Calculated properties

1. SrAuCuSi2 in I-4m2, +1.6% uniaxial strain along [001]: r2SCAN DOS near EF (about ±0.2 eV) 0.295 states/eV per atom, strain energy 1.801 meV/atom, axial stress under uniaxial loading (tensile positive) 2.005 GPa
2. BaZnGe in P63/mmc: r2SCAN DOS near EF (about ±0.2 eV) 0.194 states/eV per atom, orientationally averaged unscreened plasma frequency 1.845 eV, intraband plasma energy for polarisation parallel to the basal plane 2.112 eV, c-axis Drude plasma frequency 1.133 eV, direction-averaged ρλ 71.59 10⁻¹⁶ Ω m², in-plane ρ0 × λ (⊥ c) 57.83 10⁻¹⁶ Ω m²